First-principles data

At the CCSD(T)//ωB97X-D3(BJ) level, the gas-phase dissociation TiEtCl2 → TiCl2 + C2H5 (remark: not checked against measurements) shows a bond dissociation energy (BDE) at 0 K of 2.51 eV. According to CCSD(T)//ωB97X-D3(BJ), the gas-phase dissociation c-C2H4O → C2H3O (SMILES [CH]1CO1) + H (parent molecule: ethylene oxide) (remark: not checked against measurements) has a bond dissociation energy (BDE) at 0 K of 4.42 eV. According to B2GP-PLYP-D3(BJ)//ωB97X-D3(BJ), cleavage of the (CH3)2CHNHCH(CH2)CH3–H bond in gas-phase HNiPr2 (parent molecule: diisopropylamine) (remark: not checked against measurements) has a bond dissociation energy (BDE) at 0 K of 4.22 eV. According to ωB97M-V//ωB97X-D3(BJ), the gas-phase dissociation SnCl2(OMe2) → SnCl(OMe2) + Cl (remark: not checked against measurements) has a bond dissociation energy (BDE) at 0 K of 4.13 eV. At the r2SCAN-D4//ωB97X-D3(BJ) level, cleavage of the ReO2(OH)–O bond in gas-phase ReO3(OH) (remark: not checked against measurements) shows a bond dissociation energy (BDE) at 0 K of 6.36 eV. According to B2GP-PLYP-D3(BJ)//ωB97X-D3(BJ), the gas-phase dissociation TiF3(OH) → TiF3 + OH (remark: not checked against measurements) has a bond dissociation energy (BDE) at 0 K of 4.60 eV. At the r2SCAN-D4//ωB97X-D3(BJ) level, the reaction CH2FCN(g) → CH2F(g) + CN(g) (parent molecule: fluoroacetonitrile) (remark: not checked against measurements) shows a bond dissociation energy (BDE) at 0 K of 4.77 eV. At the ωB97M-V//ωB97X-D3(BJ) level, the reaction CoCl2(OH2)(g) → CoCl2(g) + H2O(g) (remark: not checked against measurements) shows a bond dissociation energy (BDE) at 0 K of 0.69 eV. At the ωB97M-V//ωB97X-D3(BJ) level, the gas-phase dissociation GaBr3(CO) → GaBr2(CO) + Br (remark: not checked against measurements) shows a bond dissociation energy (BDE) at 0 K of 3.51 eV. At the PBE0-D3(BJ)//ωB97X-D3(BJ) level, the gas-phase dissociation MeCH=NH → CH2CHNH + H (parent molecule: ethanimine) (remark: not checked against measurements) shows a bond dissociation energy (BDE) at 0 K of 3.73 eV. At the PBE0-D3(BJ)//ωB97X-D3(BJ) level, cleavage of the Si(OH)–F bond in gas-phase SiF(OH) (remark: not checked against measurements) shows a bond dissociation energy (BDE) at 0 K of 6.31 eV. According to r2SCAN-D4//ωB97X-D3(BJ), cleavage of the ScCl2(C2H4)–Cl bond in gas-phase ScCl3(C2H4) (remark: not checked against measurements) has a bond dissociation energy (BDE) at 0 K of 4.42 eV. According to CCSD(T)//ωB97X-D3(BJ), the gas-phase dissociation GeMe(OH)2 → GeMe(OH) + OH (remark: not checked against measurements) has a bond dissociation energy (BDE) at 0 K of 2.75 eV. At the CCSD(T)//ωB97X-D3(BJ) level, the gas-phase dissociation RuFCl2 → RuFCl + Cl (remark: not checked against measurements) shows a bond dissociation energy (BDE) at 0 K of 2.32 eV. According to PBE0-D3(BJ)//ωB97X-D3(BJ), the gas-phase dissociation Ti(tBu)Cl3 → TiCl3 + tBu (remark: not checked against measurements) has a bond dissociation energy (BDE) at 0 K of 1.86 eV. At the PBE0-D3(BJ)//ωB97X-D3(BJ) level, cleavage of the NHCl–Cl bond in gas-phase NHCl2 (remark: not checked against measurements) shows a bond dissociation energy (BDE) at 0 K of 1.95 eV. At the B2GP-PLYP-D3(BJ)//ωB97X-D3(BJ) level, the reaction RuH(PF3)4(g) → RuH(PF3)3(g) + PF3(g) (remark: not checked against measurements) shows a bond dissociation energy (BDE) at 0 K of 2.02 eV. According to ωB97M-V//ωB97X-D3(BJ), the gas-phase dissociation Ni(acac)2 → Ni(acac) + acac (acac: acetylacetonato) (remark: not checked against measurements; a ground state's spin is unsure; spin-contaminated) has a bond dissociation energy (BDE) at 0 K of 3.74 eV. At the ωB97M-V//ωB97X-D3(BJ) level, the gas-phase dissociation GeMeF3 → GeMeF2 + F (remark: not checked against measurements) shows a bond dissociation energy (BDE) at 0 K of 5.48 eV. At the r2SCAN-D4//ωB97X-D3(BJ) level, the gas-phase dissociation W(CO)5(CNMe) → W(CO)4(CNMe) + CO (CNMe: methyl isocyanide) (remark: not checked against measurements) shows a bond dissociation energy (BDE) at 0 K of 2.06 eV. At the ωB97M-V//ωB97X-D3(BJ) level, cleavage of the RuCl2–F bond in gas-phase RuFCl2 (remark: not checked against measurements) shows a bond dissociation energy (BDE) at 0 K of 3.25 eV. According to r2SCAN-D4//ωB97X-D3(BJ), the gas-phase dissociation SnMe2Br2 → SnMe2Br + Br (remark: not checked against measurements) has a bond dissociation energy (BDE) at 0 K of 3.44 eV. According to ωB97M-V//ωB97X-D3(BJ), cleavage of the AsCl2–Br bond in gas-phase AsCl2Br (remark: not checked against measurements) has a bond dissociation energy (BDE) at 0 K of 2.48 eV. At the PBE0-D3(BJ)//ωB97X-D3(BJ) level, the gas-phase dissociation SnCl3(StBu) → SnCl3 + StBu (remark: not checked against measurements) shows a bond dissociation energy (BDE) at 0 K of 2.79 eV. At the CCSD(T)//ωB97X-D3(BJ) level, the gas-phase dissociation IrOF → IrO + F (remark: not checked against measurements; some of this molecule's thresholds have a large triples correction; a ground state's spin is unsure) shows a bond dissociation energy (BDE) at 0 K of 5.52 eV. According to r2SCAN-D4//ωB97X-D3(BJ), the gas-phase dissociation AlH(iPr) → AlH + iPr (remark: not checked against measurements) has a bond dissociation energy (BDE) at 0 K of 1.61 eV. According to PBE0-D3(BJ)//ωB97X-D3(BJ), cleavage of the RuOF2–F bond in gas-phase RuOF3 (remark: not checked against measurements) has a bond dissociation energy (BDE) at 0 K of 3.07 eV. At the r2SCAN-D4//ωB97X-D3(BJ) level, the gas-phase dissociation SbH2(SH) → SbH2 + SH (remark: not checked against measurements) shows a bond dissociation energy (BDE) at 0 K of 2.45 eV. At the r2SCAN-D4//ωB97X-D3(BJ) level, the gas-phase dissociation Me2C=CH2 → CH3CCH2 + CH3 (parent molecule: isobutene) (remark: not checked against measurements) shows a bond dissociation energy (BDE) at 0 K of 3.82 eV. According to B2GP-PLYP-D3(BJ)//ωB97X-D3(BJ), cleavage of the AsOI–I bond in gas-phase AsOI2 (remark: not checked against measurements) has a bond dissociation energy (BDE) at 0 K of 0.32 eV. At the PBE0-D3(BJ)//ωB97X-D3(BJ) level, the gas-phase dissociation ZrCl2(OMe) → ZrCl2 + OCH3 (remark: not checked against measurements) shows a bond dissociation energy (BDE) at 0 K of 5.08 eV. At the CCSD(T)//ωB97X-D3(BJ) level, the gas-phase dissociation Ir(OMe)2 → Ir(OMe) + OCH3 (remark: not checked against measurements; a ground state's spin is unsure) shows a bond dissociation energy (BDE) at 0 K of 3.73 eV.